DFT results

Within PET-OMAD-S (machine-learned potential), W2TeReO12 in #47 is found to have a volume of 14.1 Å³ per atom.
HfPtSi2 in Pmma was studied in PET-OMat-S (machine-learned potential), where its volume equals 16.3 Å³ per atom.